Simulation summary

Q: What does ωB97M-V//r2SCAN+rVV10 give for the reaction Zr(CH3)* + F* + CH4(g) → Zr(CH3)2* + HF(g) at a top Zr atom (originally bonded to 6 F; already out on the surface, 6.4 Å from its lattice site) on fluorinated m-ZrO2(-111), F areal density 18.0 × 10¹⁴ cm⁻² (restructured surface, 1.33 nm² supercell) (remark: not checked against measurements; includes a rearrangement of the surface; the surface has many rebuilt forms, and lower ones may exist; the surface is metastable, as it has a lower form)?
A: The energy of reaction for ligand uptake is 2.70 eV.